Calculated properties

1. HCOOH* → HCO* + OH* over Ru(0001) precovered with 1,3-cyclohexadiene at 1.3 nm⁻², 1.59 nm² cell, chd: 1,3-cyclohexadiene: harmonic transition-state theory on r²SCAN+rVV10//rev-vdW-DF2 (remark: the same calculation in rev-vdW-DF2 missed its lab check on clean surfaces' barriers; the search may have missed a lower arrangement of the layer; any barrier to entering the layer is left out) log10(sr) at 300 °C, with sr the reactive sticking coefficient without blocking by the layer 0.0
2. o-HfO2 [Pca21, No. 29], (Y_{Hf} + V_{O}) complex, charge +2, spin 1/2, on the O site with 3 Hf at a mean 2.10 Å, about C1 symmetry, nucleus: O with 3 Hf at 2.03 to 2.18 Å, 4.95 Å from the atom with the most spin: HSE (remark: the electron may be partly the host's own) smallest-magnitude principal value of the ¹⁷O hyperfine tensor 0.23 MHz, ¹⁷O principal hyperfine coupling constant (middle by magnitude) 0.29 MHz, ¹⁷O HFC principal value Aii (greatest in magnitude) -9.90 MHz, core-polarization contribution to the ¹⁷O isotropic hyperfine coupling constant 2.77 MHz
3. substitutional N at the C site near the interface between SiO2 and the polar faces of 4H-SiC, in 4H-SiC, 3.9 Å from Si-face SiO2/4H-SiC(0001) interface 1, site coordinated by 4 Si: HSE (remark: one site in one model; a charge may be bound only by the small cell) net spin magnetic moment in charge state 0 1 Bohr magnetons, shortest interatomic distance from the N atom to a bonded neighbour, Si, charge state 0 1.838 Å, IAO charge on the nitrogen atom (q = 0) -0.99 e, largest atomic Hirshfeld spin population, on Si, charge state 0 0.24 Bohr magnetons
4. Si, (Zn_{Si} + Ni_{i}) complex, charge 0, spin 1, about C3v symmetry, nucleus: Si with 4 Si at 2.36 to 2.37 Å, 2.97 Å from the atom with the most spin, mean of 3 alike: HSE (remark: the ground state is unsure; the isotropic part lacks core polarization) isotropic ²⁹Si hyperfine parameter A_iso -10.5 MHz, silicon-29 dipolar hyperfine coupling constant (A∥ − A_iso)/2 -1.00 MHz
5. OZn, (Ag_{Zn} + Si_{Zn}) complex, charge +1, C1 symmetry, local vibrational mode: the highest of 5, mainly a stretch of O-Si: r²SCAN (remark: its lab check passed, but had no case like this) ω_harm 905 1/cm, ω_harm (defect ²⁸Si → ³⁰Si) 892 1/cm, ¹⁸O-labelled mode wavenumber in the harmonic approximation (label replacing one ¹⁶O at 1.63 Å from the Si of the defect) 878 1/cm
6. the reaction HCOOH* → HCO* + OH* on Rh(211) precovered with 1.7 (MeCp) per nm², 1.78 nm² cell: harmonic transition-state theory on rev-vdW-DF2 (remark: this method missed its lab check on clean surfaces' barriers; the layer has a lower arrangement that the search missed) log10 kf(200 °C) in s⁻¹ 7.7, log10 kf(300 °C) in s⁻¹ 8.7, log10 kf(400 °C) in s⁻¹ 9.3
7. gaseous GeH2Ph, name: dihydrido(phenyl)germanium: G0W0@ωB97X-D3(BJ)//ωB97X-D3(BJ) (remark: not checked against measurements) ionisation energy of occupied level 7, counted from the highest, degenerate levels grouped 12.4 eV, ionisation energy of occupied level 8, counted from the highest, degenerate levels grouped 12.7 eV, ionisation energy of occupied level 9, counted from the highest, degenerate levels grouped 13.6 eV, ionisation energy of occupied level 10, counted from the highest, degenerate levels grouped 14.6 eV, ionisation energy of occupied level 11, counted from the highest, degenerate levels grouped 15.1 eV, ionisation energy of occupied level 12, counted from the highest, degenerate levels grouped 15.5 eV
8. a-SiO2 with 2.1 OSi(CH3)3 and 2.1 OH per nm², one impact of a neutral 50 eV Ar atom, normal incidence, impact parameters 1.65 Å to H (1.5 Å above the surface) and 0.92 Å to O (1.2 Å below), slab at 0 K, depth measured from the topmost host atom, positive inward: r²SCAN molecular dynamics (remark: the total energy wasn't well conserved; one trajectory, not a mean; a learned potential made the glass) projectile KE after 0.8 fs 50.01 eV, projectile KE after 5 fs 49.96 eV, projectile KE after 9.2 fs 49.68 eV, projectile KE after 13.4 fs 48.94 eV, projectile KE after 17.6 fs 48.05 eV, projectile KE after 21.9 fs 46.81 eV
9. CsCl-type RuSi(110) slab with one H-for-Si substitution 2.1 Å below its Ru/Si-terminated surface, H displaced to one side of the vacant site, energy includes forming the vacancy: r²SCAN+rVV10 on rescaled rev-vdW-DF2 geometries (remark: the same calculation in rev-vdW-DF2 missed its lab check on pure metals) defect formation energy of substitutional H at Si site, referenced to gaseous ½ H2 and elemental solid Si 1.95 eV, segregation energy relative to the equivalent site 4.2 Å below the surface (negative if this site is favored) 0.12 eV
10. uncovered (110) face of tantalum, surface Ta atom (bonded to 2 H and 10 Ta, and to Si of the adsorbate; 0.1 Å above the adsorbate-free surface's top heavy atom) beside the adsorbed product of the step SiH3* → SiH2* + H* (earlier: SiH4 dissociates at its bond to H), surface coverage 0.81 nm⁻²: r²SCAN ΔSCF on r²SCAN+rVV10 geometries (remark: its lab check passed, but had no case like this; the product may have lower forms) Ta 4f7/2 core-level binding energy relative to EF (calibrated against one experimental peak) 22.37 eV, Ta 4f7/2 CLS relative to the substrate component 0.80 eV, initial-state Ta 4f7/2 chemical shift referenced to the substrate signal 0.90 eV, final-state component of the Ta 4f7/2 CLS (referenced to the substrate line) -0.10 eV
11. vanadium at the coincidence-lattice interface of rhodium (111) with the aluminum-terminated (0001) face of α-phase Al2O3, solute at the most compressed of the Rh sites, 0.75 nm² of interface per solute, matching 3:1 surface unit cells, rotated 30°, Al2O3 at -2.2% and -2.2% strain: r²SCAN (remark: not checked against measurements; an idealized interface, with no sites tried inside the Al2O3; the cell's two interfaces act on each other across the thin layer; the host has moments that may be an artifact) E_seg relative to a substitutional site in bulk Rh (negative if bound) 0.14 eV
12. Mn in place of Mo at the CSL interface of tetragonal MoSi2(110) with β-Si3N4(0001), area per solute 0.53 nm², supercell with 3:1 surface cells, rotation angle 29.9°, in-plane strains in Si3N4 of 3.1% and 2.8%: r²SCAN (remark: this method missed its lab check; an idealized interface, with no sites tried inside the Si3N4; the fracture surfaces are metastable) Rice-Wang change in cleavage work per impurity atom (negative when embrittling), impurity left on the MoSi2 side of the cleaved interface 0.51 eV, solute-induced change in the work of separation per unit area, with the solute left on the MoSi2 fracture surface 0.15 J/m²
13. reaction Al(C2H5)3* → Al(C2H5)2* + C2H5* on Al/Ir-terminated IrAl(110) precovered with 2.9 CH2CHCH2 per nm², surface cell area 1.02 nm²: RPBE//rev-vdW-DF2 (remark: the barrier may be too high, as the path starts above the reactants' lowest state; the layer rearranges into a higher form than its reference, and a lower one may exist; no saddle was found on the path) maximum energy along the proposed reaction path, relative to the gas-phase reactant 2.47 eV
14. amorphous indium-gallium oxide (1:2 In:Ga), Ga atom (with a share of the trapped electrons; neighbours O at 1.89, 1.91 and 2.04 Å; nearest metal In at 2.59 Å; 2.1 Å from the defect) at an O vacancy (charge 0; the missing O was bonded to 3 In and 1 Ga; nearest metals In at 1.7 Å, Ga at 2.1 Å, In at 2.3 Å, In at 2.4 Å and Ga at 3.0 Å): r²SCAN (remark: not checked against measurements; a learned potential made the glass; with the core hole its sign may differ) Ga 1s binding energy shift in the initial-state approximation, relative to the Ga mean in the pristine film 0.30 eV, ΔEB(Ga 1s, initial state) with respect to the same site in the defect-free cell -0.04 eV
15. clean Pd(111) single-crystal surface, ordered monolayer of the amine C18H39N (R-NH2 → RNH2*, R = octadecyl), 3.81 molecules/nm², 1 per cell: rev-vdW-DF2 (remark: this kind of calculation missed its lab check; r2SCAN+rVV10's magnetism here may be an artefact; such tilts were far too large) cant angle of the chains from the surface normal 48 °
16. O interstitial in amorphous In-Ga-Zn-O (In:Ga:Zn = 1:1:2), charge -2, as an oxide ion, with O bonded to Ga at 1.82 Å, Zn at 1.89 Å, Zn at 1.98 Å: r²SCAN (remark: a learned potential made the glass) ω_max of the defect (harmonic, host fixed) 660 1/cm, Bader effective charge of that O -1.29 e
17. N2OSi2 [Cmc21, No. 36], Bi_{Si} defect, total spin moment of 0 μB in the +1 charge state and 1 μB in the 0 charge state: HISS (remark: this method missed its lab check) (1+/0) defect level above the top of the valence band 2.49 eV, (1+/0) defect level below the bottom of the conduction band 4.94 eV
18. amorphous oxide with a metal composition of In:Ga:Zn = 3:1:2, O atom (bonded to 1 In and 3 Zn; 3.30 Å from the defect) at an O vacancy with one H 4.4 Å away (charge -1; as H on metal; the missing O was bonded to 3 In; the metals nearest to the vacant site are In at 1.5 Å, In at 2.2 Å, Ga at 2.5 Å, In at 2.7 Å and In at 3.5 Å): r²SCAN (remark: such values missed their lab check; a learned potential made the glass; it may ionize in a larger cell; metals trap two of the electrons, and in HSE06 such forms are almost never as stable as charge +1; includes a lasting rearrangement of the glass) oxygen-17 quadrupolar coupling C_Q 2.15 MHz, electric-field-gradient (EFG) asymmetry η 0.36
19. the gas-phase reaction Rh(Me-amd)(CO)2 → Rh(CO)2 + Me-amd, Me-amd: N,N'-dimethylacetamidinato: a collision-limit estimate on CCSD(T)//PBE0-D3(BJ) (remark: not checked against measurements; the program warned about an electronic state) maximum possible log10 k∞ at 200 °C, k∞ in s⁻¹ -23.2, maximum possible log10 k∞ at 300 °C, k∞ in s⁻¹ -15.5, maximum possible log10 k∞ at 400 °C, k∞ in s⁻¹ -10.1
20. shorted thin-film capacitor of wurtzite-structured Al0.67Sc0.33N(0001) with Ti-terminated TiN(111) as top and bottom electrodes, 8 cation planes thick, ordered alloy with zigzag chains of the rarer cation, rock-salt TiN strained to fit the film, single domain, with Y in place of all the outermost cations at its top interface, polarized toward the top interface, at the interface that the polarization points toward: r²SCAN+rVV10 (remark: not checked against measurements; the electrode is strained by up to 5.6%; an interface reacted) areal density of contacts between nitrogen in the film and titanium in the electrode 21.7 per nm², length of the shortest contact between nitrogen in the film and titanium in the electrode 2.06 Å, mean interfacial bond length between film N and electrode Ti 2.09 Å, areal density of contacts between yttrium in the film and titanium in the electrode 43.4 per nm², length of the shortest contact between yttrium in the film and titanium in the electrode 2.93 Å, mean interfacial bond length between film Y and electrode Ti 3.51 Å
21. gas-phase dissociative electron attachment e⁻ + MnCp(CO)(NH3) → Mn(CO)(NH3) + Cp⁻: r²SCAN-D4//ωB97X-D3(BJ) (remark: not checked against measurements; a ground state's spin is unsure) thermodynamic threshold energy at 0 K 1.94 eV
22. β-Si3N4(0001) surface with 6.0 NH2/nm² and 6.0 NH/nm², reaction N-WCl4* + N2H4 → N-WCl3(NHNH2)* + HCl (co-reactant's ligand exchange; following N-H* + WCl5 → N-WCl4* + HCl; the grafted W is bonded to one N of the surface; one surface proton has also moved), 1.50 nm² surface cell: transition-state theory on RPBE//r²SCAN+rVV10 (remark: r2SCAN+rVV10 missed its lab check on barriers; a lower path may exist; this method's largest rise lies between other states) log10 of the rate constant in s⁻¹ from the adsorbed state at 400 °C 6.6
23. SrTiO3-based perovskite alloy with 4 Ca on the Sr sublattice and 4 Hf on the Ti sublattice per 8 formula units, SG P1, 1 SQS cell, unstressed: GGA-PBEsol (remark: not checked against measurements) lowest zone-center optical phonon frequency of the 40-atom cell without LO-TO splitting 61 1/cm, max. optical phonon freq. at Γ (40-atom cell, no NAC) 819 1/cm
24. monoclinic O2Zr [P21/c, No. 14], C_{O} defect, 4-coordinate O site, mean O–Zr bond length 2.21 Å, spin-only moments 1 μB (charge +1) and 0 μB (charge 0), charge +1 in a higher-lying local minimum: DD-r²SCAN (remark: one charge is never the lowest (negative U)) mass-weighted displacement ΔQ between charge states +1 and 0 2.72 amu^½ Å, largest single-atom relaxation between charge states +1 and 0 0.32 Å